{"compound": "the reaction CH3O* → CH3* + O* on Ru(10-11)", "method": "harmonic transition-state theory on optB88-vdW//rev-vdW-DF2", "remark": "the same calculation in rev-vdW-DF2 missed its lab check on barriers", "log10 of the forward rate constant in s⁻¹ at 200 °C": 0.1, "log10 of the forward rate constant in s⁻¹ at 300 °C": 2.4, "log10 of the forward rate constant in s⁻¹ at 400 °C": 4.0, "log₁₀(k_−1/s⁻¹), reverse step, per site with θ = 1 for each reacting adsorbate, T = 300 °C": -5.8}
{"compound": "Ni(CH3C(O)CHC(CH2)O) adsorbate on NiSi(111) with mixed Ni/Si termination", "method": "RPBE//rev-vdW-DF2", "remark": "the same calculation in rev-vdW-DF2 missed its lab check", "energy of formation from Ni(s), CH4(g), H2O(g) and H2(g) [eV]": 5.45}
{"compound": "an O vacancy with added 2 H near the interface of amorphous Al2O3 on amorphous InGaZn4O7", "system": "6.4 Å into the amorphous InGaZn4O7 from interface 1", "method": "TASK", "remark": "one site in one model; a metastable level in HSE06; the glass itself may hold the carrier; the passivant doesn't stay bonded at the defect; includes a wider rearrangement of the stack; the same calculation in HSE06 missed its lab check", "(+4/+3) charge transition level above the a-InGaZn4O7 VBM [eV]": 2.02}
{"compound": "H-covered silicon (001) surface with 2×1 periodicity, apart from the reaction site, containing one C atom in the nearest like top-layer site not bonded to the reaction site", "system": "reaction Ge2H6(g) → GeH3* + GeH3* (dissociative adsorption) at the two atoms of one dimer (bare Si and bare Si), 2.36 nm² cell", "method": "rev-vdW-DF2//r²SCAN+rVV10", "remark": "r2SCAN+rVV10 missed its lab check on barriers; a lower path may exist; other bonds change too; the product isn't quite the equation's", "activation energy of the reverse reaction [eV]": 1.38}
{"compound": "aqueous germanium–hydrogen bond oxidation in the GeH(SiH3)F–H cluster model of SiGe with HO2⁻ as the oxidizing agent", "system": "3 further explicit waters, etchant at 1 mol/L, multistep oxidation", "method": "ωB97M-V/SMD//B3LYP-D4", "remark": "this method missed its lab check; probably too high, as this functional overestimates saddles with a long O-O bond; ωB97M-V's barriers for Ge and SiGe are far above those from measured etch rates", "Δ‡G at 25 °C (greatest increase from the reactants or any preceding local minimum) [kJ mol⁻¹]": 122.6, "log10(k_Eyring/s⁻¹) per bond at 25 °C with 1 mol/L etchant": -8.7, "base-10 logarithm of the second-order rate constant per bond in L/(mol·s) from the Eyring equation at 25 °C and infinite dilution": -5.3}
{"compound": "diamond cubic Si", "space_group": "Fd-3m", "system": "substitutional Zn, charge -1, spin 1/2, about Cs symmetry, nucleus: Si with 3 Si at 2.34 to 2.35 Å and 1 Zn at 2.50 Å, with the most spin", "method": "DD-PBE0 on HSE06 geometries", "∫(ρ↑ − ρ↓) dV over the atom's Voronoi cell [electrons]": 0.258}
{"compound": "heterostructure of monolayer HfSe2 on polar monolayer CuInP2Se6", "system": "√3×√3 on 1×1 cells, rotated by 30°, the polar layer strained to fit, the polar layer's dipole towards HfSe2, which lies on its side with the Cu", "method": "optB86b-vdW", "remark": "not checked against measurements", "absolute VBM position (referenced to the vacuum above) [eV]": -5.616, "conduction band minimum relative to the top vacuum level [eV]": -5.137}
{"compound": "interstitial N in a stack of monoclinic HfO2(010) between Pt(111) electrodes", "system": "1.2 Å from the electrode's outer plane at interface 1, 9.4×10¹³ per cm²", "method": "hybrid DFT (HSE06)", "remark": "one site in one model; its own relaxation would lower it; run without spin; not checked against measurements", "E_form (E_F = electrode Fermi level, μ referenced to molecular N2) [eV]": 0.37}
{"compound": "a-SiO2 with an OH site density of 4.1 sites/nm²", "system": "reaction O-H* + RuCp2 → O-Ru(C5H5)* + CpH (RuCp2 = bis(cyclopentadienyl)ruthenium) at a full inhibitor layer of acetic acid (bound by AcOH + OH* → C2H3O2* + H2O; 3.4 per nm²), less one molecule per cell,, 1.45 nm² cell", "method": "r²SCAN+rVV10", "remark": "one patch of a glass that a learned potential made; the slab has a lower form", "reacting H-C distance at the transition state [Å]": 1.37, "reacting Ru-O distance at the transition state [Å]": 2.23, "reacting O-H distance at the transition state [Å]": 1.23, "shortest of the 5 reacting Ru–C distances at the transition state [Å]": 2.21, "longest of the 5 reacting Ru–C distances at the transition state [Å]": 3.02}
{"compound": "amorphous phase of In-Ga-Zn-O with 2:1:2 cation stoichiometry", "system": "O atom (bonded to 1 In and 2 Zn; 2.66 Å from the defect) at interstitial H (charge -1; as H on metal; nearest metals In at 1.8 Å, Zn at 1.8 Å, In at 3.0 Å, Zn at 3.1 Å and Zn at 3.2 Å)", "method": "HSE06 on r²SCAN geometries", "remark": "such values missed their lab check; a learned potential made the glass; usually not the lowest form at this charge", "C_Q(¹⁷O) [MHz]": 5.25}
{"compound": "amorphous In-Ga-Zn oxide (In:Ga:Zn = 2:1:3)", "system": "O atom (bonded to 2 In and 1 Zn; to 2 In and 2 Zn without the defect; 3.78 Å from the defect) at interstitial H (charge +1; as a hydroxyl; nearest metals Zn at 2.3 Å, Zn at 2.4 Å, Ga at 2.5 Å, In at 2.9 Å and In at 2.9 Å)", "method": "HSE06 on r²SCAN geometries", "remark": "such values missed their lab check; a learned potential made the glass", "C_Q(¹⁷O) [MHz]": 3.70}
{"compound": "O_3≡Si• defect near the SiO2/Si(001) interface (model 3)", "system": "3.6 Å into the amorphous SiO2 from interface 2, total charge 0, reaction: Si-H + HF → Si-F + H2", "method": "DFT (r2SCAN)", "remark": "one path at one site in one model; not checked against measurements", "energy of the initial state with respect to a lone neutral passivated site and a free HF molecule [eV]": -0.45, "energy of the final configuration relative to an isolated uncharged passivated centre and one HF molecule in vacuum [eV]": -1.41, "total-energy change from separated reactants to separated products [eV]": -1.48}
{"compound": "polar orthorhombic (Pca21) ZrO2 with N on 1.56% of the anion sites and F on 1.56% of the anion sites", "system": "stress-free, Zr32O62NF cell", "method": "DFT (PBEsol)", "remark": "not checked against measurements", "arithmetic mean of the Voigt and Reuss bulk moduli [GPa]": 209, "shear modulus (Voigt–Reuss–Hill average) [GPa]": 103}
{"compound": "β-Si3N4(0001) with surface group densities of 6.0 nm⁻² for NH2 and 6.0 nm⁻² for NH", "system": "etch step (*N)2(*NH)SiF + HF(g) → (*N)2SiF2···*NH2 (HF adding across the Si-N back bond (to *NH); biaxially strained by -4%), 1.38 nm² cell", "method": "rev-vdW-DF2//r²SCAN+rVV10", "remark": "r2SCAN+rVV10 missed its lab check on barriers; a lower path may exist", "activation barrier relative to the adsorbed reactants [eV]": 1.32, "transition-state energy relative to the separated reactants [eV]": 0.85, "reverse barrier height [eV]": 0.56}
{"compound": "gas-phase ion-pair formation e⁻ + GaMe(hfac) → GaMe⁺ + hfac⁻ + e⁻", "system": "hfac: hexafluoroacetylacetonato", "method": "B2GP-PLYP-D3(BJ)//ωB97X-D3(BJ)", "remark": "not checked against measurements", "reaction threshold energy from thermochemistry at 0 K [eV]": 7.11}
{"compound": "pristine (0001) facet of α-phase Al2O3", "system": "Ga atom (in CH3Ga; bonded to C, and to 3 O of the surface) of reacted GaMe3 (split into CH3Ga (on O) and 2 × CH3 (on Al)), coverage 0.73 per nm²", "method": "r²SCAN+rVV10", "remark": "other products may be lower", "Ga–C bond length [Å]": 1.92, "minimum adsorbate–substrate bond length d(Ga–O) [Å]": 1.91, "Ga-O bond length to surface (max) [Å]": 1.96, "height relative to the topmost heavy atom of the surface before adsorption [Å]": 1.1}
{"compound": "fluorine-passivated β-Ga2O3(010) with 11.6 fluorine atoms per nm²", "system": "reaction Ga* + PMe3(g) → Ga(PMe3)* at a top Ga atom (originally bonded to 3 F and 2 O), 1.37 nm² cell", "method": "HSE06-D3(BJ)//r²SCAN+rVV10", "remark": "not checked against measurements; the surface is metastable, as it has a lower form", "reaction energy for uptake of the ligand [eV]": -2.54}
{"compound": "F on O's site in amorphous In-Ga-Zn oxide (In:Ga:Zn = 4:1:1)", "system": "at an O site originally bonded to In at 2.08 Å, In at 2.12 Å, In at 2.13 Å", "method": "hybrid DFT (HSE06)", "remark": "a learned potential made the glass; not checked against measurements; one site in one model", "ΔE for filling V_O with ½F2 (q = 0 → +1, E_F = E_CBM, negative if favorable) [eV]": -4.66, "ΔE for filling V_O with ½F2 (q = +2 → +1, E_F = E_CBM, negative if favorable) [eV]": -4.24}
{"compound": "polar orthorhombic Pca2₁ Hf0.5Zr0.5O2 with an O vacancy at the 180° domain wall on (010)", "system": "with the tetragonal pattern reversed and the polar layers in register, which is locally Pbca, cations ordered in planes that alternate along c, charge +2, defect at (0.25, 0.75, 0.25) of the non-polar parent's cell, 3-fold O site, one defect per 53 Å² of wall", "method": "HSE06 on r²SCAN+rVV10 geometries", "remark": "not checked against measurements; uncorrected for its images' field, which can attract the wall", "defect binding energy at the domain wall, where positive values favor binding [eV]": -0.002, "magnitude of ΔE between the domains on either side of the wall [eV]": 0.000}
{"compound": "MnP-type PdSi", "space_group": "Pnma", "system": "averaged over orientations, single crystal with fully diffuse surfaces", "method": "RPBE + a Boltzmann size-effect model", "remark": "not checked against measurements; its bulk resistivity comes from a calculation that missed its lab check", "electrical resistivity at T = 295 K for a square cross-section interconnect line with 5 nm width [μΩ·cm]": 46.2, "electrical resistivity at T = 295 K for a square cross-section interconnect line with 10 nm width [μΩ·cm]": 31.4, "electrical resistivity at T = 295 K for a square cross-section interconnect line with 20 nm width [μΩ·cm]": 24.1, "electrical resistivity at T = 295 K for a square cross-section interconnect line with 50 nm width [μΩ·cm]": 19.9}
{"compound": "near-interface interstitial H atom in the Al2O3-on-GaN(0001) stack", "system": "0.6 Å into the amorphous Al2O3 from interface 1, the Ga face, (0001), of GaN against Al2O3, bonded to 1 O at charge +1, bonded to 1 Al at charge -1", "method": "hybrid DFT (HSE06)", "remark": "one site in one model; a metastable level; its depth differs with its charge; this method missed its lab check", "E_t − E_v (0/-1), GaN [eV]": 1.09, "energy from the 0/-1 defect transition level up to the GaN CBM [eV]": 2.12, "(0/-1) charge transition level above the a-Al2O3 VBM [eV]": 1.59, "trap level (0/-1) below E_C of a-Al2O3 [eV]": 3.85}
{"compound": "Ti single atom on a free-standing 1H-MoSe2 monolayer with a single O-for-Se substitution in the top Se layer", "system": "where it lands from above, in a periodic sheet of 81 atoms", "method": "r²SCAN+rVV10", "absolute HOMO level on the vacuum scale, atom side [eV]": -4.28, "LUMO energy referenced to vacuum at the atom-bearing face [eV]": -3.92}
{"compound": "gas-phase dissociative electron attachment e⁻ + CoCp(PH3) → Co(PH3)⁻ (rearranged) + Cp", "method": "ωB97M-V//ωB97X-D3(BJ)", "remark": "not checked against measurements", "reaction threshold energy from thermochemistry at 0 K [eV]": 2.79}
{"compound": "additional potassium atom in the amorphous ZrSiO4 matrix", "system": "charge +1, Fermi level at mid-gap, mean over cells' lowest sites", "method": "DFT (r2SCAN)", "remark": "not checked against measurements; a learned potential made the glass", "E_sol (ref. bulk K) [eV]": -3.20, "incorporation energy relative to an isolated K atom [eV]": -4.05}
{"compound": "C54 TiSi2", "space_group": "Fddd", "system": "Sn on Si's site", "method": "RPBE", "remark": "not checked against measurements", "lowest principal value of the force dipole tensor (positive when it dilates the crystal) [eV]": 8.2, "intermediate eigenvalue of the elastic dipole tensor (positive for lattice expansion) [eV]": 9.9, "maximum eigenvalue of the elastic dipole tensor P_ij (positive = expansive) [eV]": 10.1}
{"compound": "gas-phase electron-impact dissociative ionization PbH + e⁻ → H⁺ + Pb + 2e⁻", "method": "CCSD(T)//ωB97X-D3(BJ)", "remark": "not checked against measurements; an atom's spin-orbit lowering may be too small", "reaction threshold energy from thermochemistry at 0 K [eV]": 15.54}
{"compound": "amorphous In-Ga-Zn oxide (In:Ga:Zn = 1:3:6)", "system": "O atom (bonded to 2 Ga and 2 Zn at 1.83 to 2.47 Å), defect-free, quenched sample 4", "method": "DFT (r2SCAN)", "remark": "such values missed their lab check; a learned potential made the glass", "C_Q(¹⁷O) [MHz]": 3.45, "EFG asymmetry parameter η": 0.66}
{"compound": "H loss from Ta(NH2)I2* to give Ta(NH)I2* and H* on the N-terminated (10-11) facet of epsilon-TaN", "method": "r²SCAN+rVV10//rev-vdW-DF2", "remark": "this method puts whole depositions too far uphill", "reaction energy relative to isolated adsorbed species, without coadsorbate interactions [eV]": -1.59}
{"compound": "an isolated pair of neutral Ir and Tl atoms", "system": "lowest electronic state found, the interaction energy over the bare nuclei's repulsion", "method": "scalar-relativistic r²SCAN", "remark": "not checked against measurements", "screening function of the repulsive pair potential at 0.45 Å": 0.0408, "screening function of the repulsive pair potential at 0.5 Å": 0.0315, "screening function of the repulsive pair potential at 0.6 Å": 0.0196, "screening function of the repulsive pair potential at 0.7 Å": 0.0128, "screening function of the repulsive pair potential at 0.8 Å": 0.00855, "screening function of the repulsive pair potential at 0.9 Å": 0.00581}
{"compound": "Ir(acac)(CO)2 adsorbed on Ir(111) precovered with 5.0 O per nm²", "system": "1.61 nm² cell, acac: acetylacetonate", "method": "rev-vdW-DF2", "sum of net atomic Bader charges over the adsorbate [e]": 0.00, "adsorbate-induced work function change [eV]": -0.78, "highest harmonic vibrational frequency of the adsorbate [cm^-1]": 3119}
{"compound": "a-In-Zn-O (cation ratio In:Zn = 1:3)", "system": "O atom (bonded to 2 In and 2 Zn; 3.12 Å from the defect) at an O vacancy (charge +2; the missing O was bonded to 3 In and 1 Zn; nearest metals Zn at 1.7 Å, In at 2.6 Å, In at 2.7 Å, In at 2.8 Å and Zn at 3.2 Å)", "method": "DFT (r2SCAN)", "remark": "such values missed their lab check; a learned potential made the glass; includes a lasting rearrangement of the glass", "C_Q(¹⁷O) [MHz]": 1.87, "EFG asymmetry parameter η": 0.81}
{"compound": "gas-phase dissociation AlMeBr⁺ → AlBr⁺ + CH3", "method": "ωB97M-V//ωB97X-D3(BJ)", "remark": "not checked against measurements", "dissociation energy D_0 [eV]": 3.70}